TASK predicts that interstitial O near the interface of SiO2 on 4H-SiC(1-100) (5.5 Å into the 4H-SiC from interface 2, bonded to 1 C + 1 Si at charge 0, bonded to 4 Si at charge -2) (remark: one site in one model; a metastable level in HSE06; its depth differs with its charge; the same calculation in HSE06 missed its lab check) has an E(-1/-2) − EV in terms of the 4H-SiC valence band edge of 0.94 eV.